[DFT (r2SCAN)] CaRh6GeAs3 [P-6m2]: shear modulus μ = 71 GPa, Young's modulus of elasticity = 190 GPa
[DFT (r2SCAN)] Ni2Si3 [P63/mmc], neutral Ni vacancy, Ni-rich: energy of formation = 2.2 eV
[QSGW with the vertex] orthorhombic CaTiO3: quasiparticle band gap from QSGW including vertex corrections = 4.76 eV, smallest direct gap in vertex-corrected quasiparticle self-consistent GW = 4.76 eV; vs lab value: band gap 3.62 eV, smallest direct gap 3.5 eV (orthorhombic perovskite, Gamma-Gamma, approximate)
[DFT (r2SCAN)] CaHfN2 [R-3m]: elongation of the equilibrium morphology = 1.04, Wulff shape flatness = 1, surface area fraction of the dominant form on the equilibrium crystal shape = 100 %, Wulff-averaged surface energy = 1.12 J m-2, formation energy of a 5 nm nanoparticle = -1.683 eV/atom, Wulff crystal sphericity = 0.81
[r2SCAN+rVV10] ZrPd6Bi [P4/mmm]: magnetic moment per atom = 0.0 μB/atom
[DFT (r2SCAN)] Pd8As2P [C2/m]: volumetric mass density = 10.31 g cm⁻³, energy above the convex hull of competing phases = 28 meV atom⁻¹, cohesive energy (E_coh) = 4.21 eV/atom, total DOS at the Fermi energy = 0.28 per eV per atom
[DFT (r2SCAN)] (100) W2O5 surface [Cmmm]: γ_surf = 0.9 J m-2
[r2SCANh] K2AgAs [Cmcm]: theoretical direct band gap = 2.08 eV, theoretical Eg (with SOC) = 1.93 eV, volumetric mass density = 3.64 g cm⁻³, energy above the convex hull of competing phases = -39 meV atom⁻¹
[a hydrogen-like model (on r2SCAN's band mass)] SnGe2Si [I-42d], interstitial Ga (remark: a hydrogen-like estimate): donor level below the CBM = 0.01 eV, ionisation energy of the defect's deepest level with respect to the closer band edge = 0.01 eV
[DFT (r2SCAN)] (21-30) Er6MnBi2 surface [P-62m]: γ_surf = 1.0 J m-2
[DFT (r2SCAN)] (331) Ti6Ir7Ga16 surface [Fm-3m]: γ_surf = 1.4 J m-2
[G₀W₀@r2SCAN] TiNbSbO6 [P-1], start: r²SCAN: lowest direct r2SCAN+G0W0 bandgap = 3.93 eV, minimum direct gap minus fundamental gap from G0W0 on top of r2SCAN = 0.00 eV
[DFT (r2SCAN)] Ba2ZnTeO6 [R-3m], (11-20) surface: γ_surf = 1.0 J m-2
[DFT (r2SCAN)] CuThSe [P4/nmm]: volumetric mass density = 9.05 g cm⁻³, energy above the convex hull of competing phases = 248 meV atom⁻¹, cohesive energy (E_coh) = 5.05 eV/atom, total DOS at the Fermi energy = 0.69 per eV per atom
[DFT (r2SCAN)] NaSbO2 [C2/c]: formation energy = -1.6 eV/atom
[r2SCAN+rVV10] PN5S3F2 [R3m]: shear modulus μ = 8 GPa, Young's modulus of elasticity = 20 GPa